Within r²SCAN, Gd2BeB2O7 (P-42_1m, #113) is found to have a mass density of 6.34 g cm⁻³, a decomposition energy ΔEd (compound minus competing phases) of 25 meV/atom and an atomization energy per atom of 6.91 eV/atom. Within rev-vdW-DF2, Co2ZnGa4Ge (P-1, #2) is found to have a mass density of 7.16 g cm⁻³, a decomposition energy ΔEd (compound minus competing phases) of 21 meV/atom and a DOS at the Fermi level of 0.25 per eV per atom. Within r²SCAN, Na3TlLa4Se8 (R-3m, #166) is found to have a mass density of 5.07 g cm⁻³, a decomposition energy ΔEd (compound minus competing phases) of 15 meV/atom and an atomization energy per atom of 4.50 eV/atom. Within r²SCAN, In2GaAlAs4 (Pc, #7) is found to have a mass density of 5.11 g cm⁻³, a decomposition energy ΔEd (compound minus competing phases) of 13 meV/atom and an atomization energy per atom of 3.29 eV/atom. TiCoAs (Pnma, #62) was studied in r²SCAN, where its mass density equals 7.57 g cm⁻³, its atomization energy per atom equals 4.86 eV/atom and its DOS at the Fermi level equals 0.189 per eV per atom. post-perovskite MgSiO3 was studied in r²SCAN, where its mass density equals 4.10 g cm⁻³, its decomposition energy ΔEd (compound minus competing phases) equals 246 meV/atom and its atomization energy per atom equals 5.80 eV/atom. Experimentally, MgSiO3 (phase not stated) has a density of 3.16 g/cm³. Nb2MoB2 (P4/mbm) was studied in r²SCAN, where its mass density equals 8.25 g cm⁻³, its decomposition energy ΔEd (compound minus competing phases) equals -39 meV/atom, its atomization energy per atom equals 6.89 eV/atom and its DOS at the Fermi level equals 0.26 per eV per atom. Sc6IrO12 (R-3) was studied in r²SCAN, where its mass density equals 5.06 g cm⁻³, its decomposition energy ΔEd (compound minus competing phases) equals 4 meV/atom and its atomization energy per atom equals 6.63 eV/atom. In2SiSe4 (I222) was studied in r²SCAN+rVV10, where its mass density equals 4.72 g cm⁻³, its decomposition energy ΔEd (compound minus competing phases) equals 98 meV/atom and its atomization energy per atom equals 3.51 eV/atom. TaSe2 (Ama2, #40) was studied in r²SCAN+D4, where its mass density equals 7.98 g cm⁻³ and its decomposition energy ΔEd (compound minus competing phases) equals 13 meV/atom. When TaSe2 (α) is measured, the density is 8.6 g/cm³. C15 HfMo2 was studied in r²SCAN, where its mass density equals 11.43 g cm⁻³, its decomposition energy ΔEd (compound minus competing phases) equals -117 meV/atom, its atomization energy per atom equals 6.04 eV/atom and its DOS at the Fermi level equals 0.47 per eV per atom. When HfMo2 (phase not stated) is measured, the density is 11.5 g/cm³ (approximate). Within r²SCAN, Ti16IrPt15Ge16 (I-43m) is found to have a mass density of 9.96 g cm⁻³, a decomposition energy ΔEd (compound minus competing phases) of 1 meV/atom, an atomization energy per atom of 5.74 eV/atom and a DOS at the Fermi level of 0.25 per eV per atom. LiCaLaWO6 (P-1, #2) was studied in r²SCAN, where its mass density equals 6.35 g cm⁻³, its decomposition energy ΔEd (compound minus competing phases) equals 16 meV/atom and its atomization energy per atom equals 6.26 eV/atom. Zn2Be4SeS5 (Cm, #8) was studied in r²SCAN+rVV10, where its mass density equals 3.45 g cm⁻³, its decomposition energy ΔEd (compound minus competing phases) equals 32 meV/atom and its atomization energy per atom equals 4.18 eV/atom. Within r²SCAN, Ag3Au6Zn (P2_1/m, #11) is found to have a mass density of 15.24 g cm⁻³, a decomposition energy ΔEd (compound minus competing phases) of 8 meV/atom, an atomization energy per atom of 3.16 eV/atom and a DOS at the Fermi level of 0.28 per eV per atom. Mg2Ni2Ir11Cu3Zn2 (Pmm2) was studied in r²SCAN, where its mass density equals 15.91 g cm⁻³, its atomization energy per atom equals 5.38 eV/atom and its DOS at the Fermi level equals 0.743 per eV per atom.